Simulation summary

Compound; Symmetry; System; experiment; Functional; Remark; E_f [eV]
Ni3RuSi8; Pm-3m; neutral Si vacancy, 24-atom cell, from the pure elements; -; MACE-MPA-0 (machine-learned potential); -; 1.27
TaHfTe4; #164; neutral hafnium vacancy (VHf), supercell size: 24 atoms, reference: pure elements; -; DFT (PBE); doubtful: it includes the strain energy of another functional's geometry; 3.88
Zn3Cd2MgO6; #5; neutral zinc vacancy (VZn) (site 1 of 2), supercell size: 36 atoms, reference: pure elements; -; DFT (PBE); -; 5.44
HfTe2; #164; neutral lithium in an interstitial position (Li_{i}), biaxially strained by +1.2% in the (0001) plane, supercell of 27 atoms, tellurium-rich; -; SevenNet-0 (machine-learned potential); doubtful: it includes the strain energy of another functional's geometry; -1.14
PdSeS; P21/c; neutral Pd vacancy (site 1 of 2), 24-atom cell, from the pure elements; -; rVV10; -; 1.44
GeSi4C; P3m1; neutral Si vacancy (site 4 of 4), 24-atom cell, from the pure elements; -; r2SCAN meta-GGA; -; 1.77
SnSi4; #8; neutral silicon vacancy (VSi) (site 5 of 8), supercell size: 30 atoms, chemical potential limit: Si-rich; -; DFT-LDA; doubtful: it includes the strain energy of another functional's geometry; 3.57
GeSi2; #2; neutral germanium antisite on the silicon site (GeSi) (site 4 of 4), supercell size: 24 atoms, chemical potential limit: Ge-rich; -; MACE-MPA-0 (machine-learned potential); -; 0.06
ZnMg4O5; #166; neutral magnesium vacancy (VMg) (site 2 of 2), supercell size: 40 atoms, reference: pure elements; -; SevenNet-l3i5+D3(BJ) (machine-learned potential); -; 7.56
MoW2Ge2Si4; #8; neutral silicon vacancy (VSi) (next to 2 Ge, 3 Si and 5 W), supercell size: 27 atoms, reference: pure elements; -; DFT (PBEsol); -; 2.80
Ti2GaAl; Pmmm; neutral Ga vacancy, 32-atom cell, from the pure elements; -; PET-MAD-S 1.6 (machine-learned potential); -; 2.93
YLaO3; #156; neutral yttrium vacancy (VY), supercell size: 30 atoms, reference: pure elements; -; DFT (PBEsol); -; 12.78
M'-type TaYO4; -; neutral tantalum vacancy (VTa), supercell size: 24 atoms, reference: pure elements; -; DFT (PBEsol); -; 17.64
Ge5Si; #156; neutral germanium antisite on the silicon site (GeSi), supercell size: 24 atoms, chemical potential limit: Ge-rich; -; AM05; -; 0.07
ZnSiN2; #156; neutral zinc vacancy (VZn), -0.75% biaxial epitaxial strain on (0001) (ordered-phase indexing), 36-atom simulation cell, elemental phases as reference; -; DFT-LDA; doubtful: it includes the strain energy of another functional's geometry; 3.50
Ga2CS; R3m; neutral Ga vacancy (3-fold site), 28-atom cell, from the pure elements; -; MACE-MPA-0 (machine-learned potential); -; 3.19
sillimanite (Al2SiO5); #62; neutral oxygen vacancy (VO) (next to 1 Al and 1 Si), supercell size: 32 atoms, reference: pure elements; -; SevenNet-l3i5 (machine-learned potential); -; 5.78
TiHfN2; #1; neutral titanium vacancy (VTi) (site 1 of 3), supercell size: 24 atoms, reference: pure elements; -; DFT-LDA; doubtful: it includes the strain energy of another functional's geometry; 3.59
wurtzite AlP; #186; neutral interstitial phosphorus (P_{i}), supercell size: 36 atoms, chemical potential limit: Al-rich; -; r2SCAN meta-GGA; doubtful: it includes the strain energy of another functional's geometry; 4.95
SnSiGe2; #156; neutral germanium vacancy (VGe) (next to 3 Ge and 1 Sn), supercell size: 36 atoms, reference: pure elements; -; DFT (PBEsol); -; 2.09
ZnCaPI; #160; neutral zinc vacancy (VZn), supercell size: 28 atoms, reference: pure elements; -; DFT (PBE); -; 2.65
Mg; Fm-3m; neutral Mg vacancy, 27-atom cell, from the pure elements; Mg (hcp, P63/mmc): vacancy formation energy = 0.79 eV (one of two values listed); DFT (PBEsol); -; 0.97
Pb4S2SeTe; #2; neutral sulfur antisite on the selenium site (SSe), supercell size: 32 atoms, reference: pure elements; -; DFT (PBE); doubtful: it includes the strain energy of another functional's geometry; 0.02
Al2TaTi; #12; neutral titanium vacancy (VTi) (next to 8 Al, 2 Ta and 2 Ti), supercell size: 36 atoms, reference: pure elements; -; DFT-LDA; -; 2.30
beta-tin Si; I41/amd; neutral Si interstitial, 32-atom cell, from the pure elements; -; PET-OMat-S (machine-learned potential); -; 1.46
GeSb2Se2Te2; R3m; neutral Te vacancy (next to 3 Sb), 28-atom cell, from the pure elements; -; rVV10; -; 1.46
NbTaTiN3; #25; neutral tantalum vacancy (VTa), supercell size: 24 atoms, reference: pure elements; -; revPBE; doubtful: it includes the strain energy of another functional's geometry; 2.04
MoW3Se8; #187; neutral molybdenum antisite on the selenium site (MoSe) (site 2 of 4), supercell size: 36 atoms, reference: pure elements; -; SevenNet-l3i5 (machine-learned potential); doubtful: it includes the strain energy of another functional's geometry; 3.73
ZnGaInO4; #160; neutral lithium in an interstitial position (Li_{i}), supercell size: 28 atoms, reference: pure elements; -; SevenNet-l3i5 (machine-learned potential); -; -0.24
SnGe2SeTe2; P3m1; neutral Te interstitial, 24-atom cell, from the pure elements; -; AM05; -; 2.47
Mo3WS6Se2; #8; neutral molybdenum vacancy (VMo) (site 1 of 3), supercell size: 24 atoms, reference: pure elements; -; WC; doubtful: it includes the strain energy of another functional's geometry; 5.85
KTaO3; Pm-3m; neutral Ta vacancy, 40-atom cell, from the pure elements; -; LAK; doubtful: it includes the strain energy of another functional's geometry; 19.81